Calculated properties

formula & space group & system & theory & remark & E_surf [J/m^2] \\
\hline
zinc-blende BP & F-43m, no. 216 & (1 1 0) face, 6.4 Å film & SCAN & doubtful: it includes the strain energy of another functional's geometry & 2.12 \\
InAlAsP & P3m1, no. 156 & (11-20) face, 6.2 Å film & r2SCAN meta-GGA & - & 0.74 \\
RuIrGeSi & P4mm, no. 99 & (1 1 0) face, 10.3 Å film & DFT-LDA & doubtful: it includes the strain energy of another functional's geometry & 1.53 \\
Pb3S2Se & P-3m1, no. 164 & (11-20) face, 8.6 Å film & DFT-LDA & doubtful: it includes the strain energy of another functional's geometry & 0.44 \\